DFT (r2SCAN) predicts that MnCu3Au3 in P6_3/m has a sizes of spin moments (with spin-orbit coupling, Mn) of 4.13 μB.